HSE06 on r²SCAN geometries gives an O atom (bonded to 2 In and 1 Zn; 1.69 Å from the defect) at an O vacancy (charge +2; the missing O was bonded to 3 In and 1 Zn; nearest metals In at 2.2 Å, In at 2.4 Å, In at 2.8 Å, In at 3.3 Å and Zn at 3.5 Å) in amorphous InGaZnO4 with a low mass density of 5.53 g cm⁻³ (remark: such values missed their lab check; a learned potential made the glass; includes a lasting rearrangement of the glass) a ¹⁷O quadrupolar coupling constant C_Q of 5.47 MHz.
LAK on r²SCAN geometries predicts that an O atom (bonded to 4 In; 2.56 Å from the defect) at an O vacancy (charge +2; the missing O was bonded to 4 In; nearest metals In at 2.2 Å, In at 2.5 Å, In at 2.6 Å, In at 2.6 Å and In at 3.7 Å) in amorphous In-Ga-Zn oxide (In:Ga:Zn = 10:1:1) (remark: such values missed their lab check; a learned potential made the glass) has a ¹⁷O quadrupolar coupling constant C_Q of -2.39 MHz.
LAK on r²SCAN geometries predicts that an O atom (bonded to 2 In and 1 Ga; 2.99 Å from the defect) at interstitial H (charge -1; as H on metal; nearest metals In at 1.7 Å, In at 3.1 Å, In at 3.2 Å, Ga at 3.4 Å and Ga at 3.5 Å) in amorphous multicomponent oxide with In, Ga and Zn cations in a mole ratio of 2:2:1 (remark: such values missed their lab check; a learned potential made the glass; usually not the lowest form at this charge; includes a lasting rearrangement of the glass) has a ¹⁷O quadrupolar coupling constant C_Q of 5.15 MHz.
HSE06 on r²SCAN geometries gives an O atom (bonded to 1 In, 1 Ga and 1 Zn; 1.62 Å from the defect) at an O vacancy holding two H (charge +2; as one H on metal and a hydroxyl; the missing O was bonded to 2 In, 1 Ga and 1 Zn; nearest metals In at 2.0 Å, In at 2.2 Å, Ga at 2.2 Å, Zn at 2.9 Å and Ga at 3.4 Å) in amorphous multicomponent oxide with In, Ga and Zn cations in a mole ratio of 3:1:2 (remark: such values missed their lab check; a learned potential made the glass) a ¹⁷O quadrupolar coupling constant C_Q of 3.35 MHz.
HSE06 on r²SCAN geometries predicts that an O atom (bonded to 2 In, 1 Ga and 1 Zn; 2.62 Å from the defect) at interstitial H (charge -1; as a hydroxyl; nearest metals Zn at 2.4 Å, Zn at 2.7 Å, In at 2.7 Å, In at 2.7 Å and In at 2.8 Å) in amorphous multicomponent oxide with In, Ga and Zn cations in a mole ratio of 1:3:6 (remark: such values missed their lab check; a learned potential made the glass; metals trap two of the electrons, and in HSE06 such forms are almost never as stable as charge +1; includes a lasting rearrangement of the glass) has a ¹⁷O quadrupolar coupling constant C_Q of 1.66 MHz.
LAK on r²SCAN geometries predicts that an O atom (bonded to 1 Ga and 3 Zn; 3.32 Å from the defect) at an O vacancy (charge +2; the missing O was bonded to 2 In and 2 Zn; nearest metals Zn at 1.7 Å, In at 2.6 Å, Ga at 3.0 Å, Zn at 3.1 Å and Zn at 3.2 Å) in amorphous In-Ga-Zn oxide (In:Ga:Zn = 1:1:2) (remark: such values missed their lab check; a learned potential made the glass; includes a lasting rearrangement of the glass) has a ¹⁷O quadrupolar coupling constant C_Q of 2.92 MHz.
DFT-r2SCAN predicts that an O atom (bonded to 1 In and 2 Zn; 3.49 Å from the defect) at an O vacancy (charge 0; the missing O was bonded to 4 In; nearest metals In at 1.9 Å, In at 2.0 Å, In at 2.6 Å, In at 2.6 Å and In at 3.6 Å) in amorphous multicomponent oxide with In, Ga and Zn cations in a mole ratio of 3:1:1 (remark: such values missed their lab check; a learned potential made the glass) has a ¹⁷O quadrupolar coupling constant C_Q of 2.46 MHz and an asymmetry ηQ of the quadrupole coupling tensor of 0.04.
DFT-r2SCAN gives an O atom (bonded to 2 In, 1 Ga and 1 Zn; 3.79 Å from the defect) at an O vacancy holding one H (charge -1; as H on metal; the missing O was bonded to 1 In and 2 Zn; nearest metals Zn at 1.9 Å, Zn at 2.2 Å, In at 2.4 Å, In at 2.8 Å and Zn at 3.1 Å) in amorphous In-Ga-Zn oxide (In:Ga:Zn = 2:1:3) (remark: such values missed their lab check; a learned potential made the glass; it may ionize in a larger cell; metals trap two of the electrons, and in HSE06 such forms are almost never as stable as charge +1) a ¹⁷O quadrupolar coupling constant C_Q of 3.34 MHz and an asymmetry ηQ of the quadrupole coupling tensor of 0.71.
LAK on r²SCAN geometries gives an O atom (bonded to 3 In and 1 Ga at 1.88 to 2.37 Å) in amorphous multicomponent oxide with In, Ga and Zn cations in a mole ratio of 2:3:1 (pristine, quenched model 2) (remark: such values missed their lab check; a learned potential made the glass) a ¹⁷O quadrupolar coupling constant C_Q of -2.34 MHz.
DFT-r2SCAN gives an O atom (bonded to 2 In and 2 Zn; 3.59 Å from the defect) at an O vacancy holding two H (charge +2; as one H on metal and a hydroxyl; the missing O was bonded to 3 In; nearest metals In at 2.1 Å, In at 2.5 Å, Zn at 2.8 Å, In at 2.9 Å and Zn at 3.4 Å) in amorphous multicomponent oxide with In, Ga and Zn cations in a mole ratio of 4:2:3 (remark: such values missed their lab check; a learned potential made the glass) a ¹⁷O quadrupolar coupling constant C_Q of 2.13 MHz and an asymmetry ηQ of the quadrupole coupling tensor of 0.63.
DFT-r2SCAN predicts that an O atom (bonded to 3 Ga; to 3 Ga and 1 Zn without the defect; 2.71 Å from the defect) at an O vacancy (charge +2; the missing O was bonded to 1 In and 2 Ga; nearest metals Ga at 2.6 Å, In at 2.7 Å, Ga at 3.1 Å, Ga at 3.3 Å and Zn at 3.4 Å) in amorphous multicomponent oxide with In, Ga and Zn cations in a mole ratio of 1:4:1 (remark: such values missed their lab check; a learned potential made the glass; includes a lasting rearrangement of the glass) has a ¹⁷O quadrupolar coupling constant C_Q of 5.87 MHz and an asymmetry ηQ of the quadrupole coupling tensor of 0.71.
DFT-r2SCAN gives an O atom (neighbours Ga at 1.87 Å (which has 4 O), Ga at 1.88 Å (4 O), Zn at 2.16 Å (5 O); 1.51 Å from the defect) at an O vacancy (charge +2; the missing O was bonded to 2 In, 1 Ga and 1 Zn; nearest metals Zn at 1.9 Å, Ga at 2.0 Å, In at 2.4 Å, In at 2.6 Å and Ga at 3.3 Å) in amorphous multicomponent oxide with In, Ga and Zn cations in a mole ratio of 2:1:2 (remark: such values missed their lab check; a learned potential made the glass) a ¹⁷O quadrupolar coupling constant C_Q of 5.49 MHz and an asymmetry ηQ of the quadrupole coupling tensor of 0.61.
LAK on r²SCAN geometries gives an O atom (bonded to 2 Ga and 1 Zn; 3.89 Å from the defect) at interstitial H (charge -1; as a hydroxyl; nearest metals Ga at 2.4 Å, Ga at 2.6 Å, Ga at 2.6 Å, Ga at 2.8 Å and Zn at 2.8 Å) in a-GaZnO (Ga:Zn = 5:1) (remark: such values missed their lab check; a learned potential made the glass; it may ionize in a larger cell; metals trap two of the electrons, and in HSE06 such forms are almost never as stable as charge +1; includes a lasting rearrangement of the glass) a ¹⁷O quadrupolar coupling constant C_Q of 5.16 MHz.
DFT-r2SCAN gives an O atom (bonded to 3 In and 1 Ga at 1.86 to 2.55 Å) in a-InGaO (In:Ga = 3:1) (pristine, quenched model 1) (remark: such values missed their lab check; a learned potential made the glass) a ¹⁷O quadrupolar coupling constant C_Q of 3.45 MHz and an asymmetry ηQ of the quadrupole coupling tensor of 0.62.
LAK on r²SCAN geometries gives an O atom (bonded to 2 In and 1 Ga; 3.77 Å from the defect) at interstitial H (charge +1; as a hydroxyl; nearest metals In at 2.4 Å, In at 2.6 Å, Ga at 2.6 Å, Ga at 2.6 Å and Zn at 2.7 Å) in amorphous multicomponent oxide with In, Ga and Zn cations in a mole ratio of 3:2:1 (remark: such values missed their lab check; a learned potential made the glass) a ¹⁷O quadrupolar coupling constant C_Q of 4.86 MHz.
LAK on r²SCAN geometries predicts that an O atom (bonded to 4 In at 2.08 to 2.60 Å) in amorphous multicomponent oxide with In, Ga and Zn cations in a mole ratio of 2:1:1 (pristine, quenched model 7) (remark: such values missed their lab check; a learned potential made the glass) has a ¹⁷O quadrupolar coupling constant C_Q of 3.44 MHz.
HSE06 on r²SCAN geometries gives an O atom (bonded to 2 Ga and 1 Zn; 3.58 Å from the defect) at an O vacancy (charge 0; the missing O was bonded to 2 Ga and 1 Zn; nearest metals Ga at 1.4 Å, Zn at 1.8 Å, Ga at 2.1 Å, Ga at 3.3 Å and Zn at 3.3 Å) in a-GaZnO (Ga:Zn = 1:1) (remark: such values missed their lab check; a learned potential made the glass) a ¹⁷O quadrupolar coupling constant C_Q of 6.09 MHz.
DFT-r2SCAN gives an O atom (bonded to 1 Ga and 3 Zn; 2.83 Å from the defect) at an O vacancy (charge +2; the missing O was bonded to 1 In and 3 Zn; nearest metals Zn at 1.9 Å, Zn at 2.1 Å, In at 2.2 Å, Zn at 2.5 Å and Zn at 3.6 Å) in amorphous multicomponent oxide with In, Ga and Zn cations in a mole ratio of 1:1:4 (remark: such values missed their lab check; a learned potential made the glass) a ¹⁷O quadrupolar coupling constant C_Q of -3.98 MHz and an asymmetry ηQ of the quadrupole coupling tensor of 0.43.
HSE06 on r²SCAN geometries gives an O atom (bonded to 4 Zn; to 1 In and 3 Zn without the defect; 3.57 Å from the defect) at an O vacancy holding two H (charge +2; as one H on metal and a hydroxyl; the missing O was bonded to 1 In and 3 Zn; nearest metals Zn at 1.9 Å, Zn at 1.9 Å, In at 2.4 Å, Zn at 2.5 Å and Zn at 3.0 Å) in a-InZnO (In:Zn = 1:3) (remark: such values missed their lab check; a learned potential made the glass; the sign means little, as η is near 1) a ¹⁷O quadrupolar coupling constant C_Q of -1.59 MHz.
HSE06 on r²SCAN geometries gives an O atom (bonded to 4 Zn; 3.30 Å from the defect) at an O vacancy (charge +2; the missing O was bonded to 2 In and 2 Zn; nearest metals In at 2.5 Å, Zn at 2.6 Å, Zn at 2.6 Å, Zn at 2.6 Å and In at 2.7 Å) in amorphous multicomponent oxide with In, Ga and Zn cations in a mole ratio of 5:1:6 (remark: such values missed their lab check; a learned potential made the glass; the sign means little, as η is near 1) a ¹⁷O quadrupolar coupling constant C_Q of -2.52 MHz.
HSE06 on r²SCAN geometries gives an O atom (bonded to 3 In and 1 Zn; 2.57 Å from the defect) at interstitial H (charge -1; as H on metal; nearest metals In at 1.8 Å, In at 2.0 Å, In at 2.9 Å, In at 3.0 Å and Ga at 3.0 Å) in amorphous multicomponent oxide with In, Ga and Zn cations in a mole ratio of 4:1:1 (remark: such values missed their lab check; a learned potential made the glass; usually not the lowest form at this charge) a ¹⁷O quadrupolar coupling constant C_Q of 2.96 MHz.